TPSS gives SnGe2O6 (space group C2, monoclinic) (biaxial ε∥ = +1%, (010) plane) (remark: doubtful) a directionally averaged hole effective mass (harmonic mean) of 5.679 m0. PBEsol predicts that Mg2SnSiO6 (space group R3, rhombohedral) has a directionally averaged hole effective mass (harmonic mean) of 2.012 m0.